First-principles data

formula & system & method & remark & result \\
\hline
regular Si-Si bond with added H and F near the interface of SiO2 on Si(001) (model 3) & depth in Si = 1.6 Å, relative to interface 1 & HISS & one site in one model; one charge is only metastable; the passivant doesn't stay bonded at the defect; the defect moves or rebonds away from this site; its depth differs with its charge; the same calculation in HSE06 missed its lab check & energy of the +2/+1 charge transition level above the valence-band maximum of silicon -0.63 eV \\
(V_O + 2H) defect near the interface of Si$_4$O$_5$N$_2$ with the Si(001) substrate & depth in Si = 0.6 Å, relative to interface 2 & HISS & one site in one model; one charge is only metastable; a nearby site is lower; a lower state of another sort isn't counted; the same calculation in HSE06 missed its lab check & energy of the +1/0 charge transition level above the valence-band maximum of silicon -0.82 eV \\
an O vacancy near the interface of HfO2/SiO2 on Si(001) (model 2) & 2.0 Å into the amorphous HfO2 from interface 3, the second interface of SiO2 with HfO2, at a site bonded to 3 Hf & r²SCAN & one site in one model; one charge is only metastable; the defect moves or rebonds away from this site; a nearby site is lower; a lower state of another sort isn't counted; a lower structure may be missing; the same calculation in HSE06 missed its lab check & energy of the +2/+1 charge transition level above the valence-band maximum of silicon 2.66 eV \\
boron substituting for silicon with added hydrogen close to the interface between HfO$_2$ and Si(001) & distance from interface 1 3.1 Å, within Si, upper (001) face adjoining HfO$_2$ & HISS & one site in one model; one charge is only metastable; the passivant doesn't stay bonded at the defect; the same calculation in HSE06 missed its lab check & energy of the -1/-2 charge transition level above the valence-band maximum of silicon 1.91 eV \\
interstitial H near the Si(001)/Si$_3$N$_4$ interface & d = 0.4 Å from interface 1 into a-Si$_3$N$_4$, bonding: 1 N (q = +1), 1 Si (q = -1) & HISS & one site in one model; its depth differs with its charge; the same calculation in HSE06 missed its lab check & energy of the +1/-1 charge transition level above the valence-band maximum of silicon 1.27 eV \\